crystal, symmetry, case, functional, remark, surface energy [J/m²]
GaPdRhZn(110) slab, #99, 6.4 Å film, r2SCAN+rVV10, -, 1.7
FeGaMn2(110) slab, #225, 8.2 Å film, MACE-MPA-0 (machine-learned potential), -, 1.9
CaIn2Pd(001) slab, #63, 11.6 Å film, LDA (VWN), doubtful: it includes the strain energy of another functional's geometry, 1.2
AgInTe2, P3m1, "(11-20) surface, 6.8 Å film", MACE-MPA-0 (machine-learned potential), -, 0.2